DFT results

aluminium nitride (space group Fm-3m, no. 225)
functional: HSE06
remark: doubtful: it includes the strain energy of another functional's geometry
energy relative to the wurtzite structure: 156.6 meV/atom

wurtzite CdO (space group P63mc), started as Cmc21
functional: HSE06
remark: doubtful: it includes the strain energy of another functional's geometry
energy relative to the wurtzite structure: 0.010 meV/atom

gallium mononitride (space group P42/mnm, no. 136)
functional: HSE06
remark: doubtful: it includes the strain energy of another functional's geometry
energy relative to the wurtzite structure: 52.03 meV/atom